aluminum chloride, ultrathin sheet, biaxially strained in plane by -1% by PBEsol → calculated energy gap 5.57 eV
TiVS4, ultrathin sheet by PBE → workfunction 5.71 eV
Ga6P5As (C222) by SCAN → calculated energy gap 1.77 eV
Ba2ZrSnO6 (P4/mmm), ε_[001] = -1%, uniaxial by PBEsol (remark: doubtful) → directionally averaged hole effective mass (harmonic mean) 1.125 m_e
SiCO4 (Cmmm), at 8 GPa by HSE06@PBE → calculated energy gap 4.08 eV
AlB3N2Sb2 (Cm) by PBEsol → E_form 0.09 eV atom⁻¹
WVC2 (Pmm2) by LDA → E_form -0.16 eV atom⁻¹
MgAg6Cl8 (Fm-3m) by PBEsol+D3 → directionally averaged hole effective mass (harmonic mean) 0.658 m_e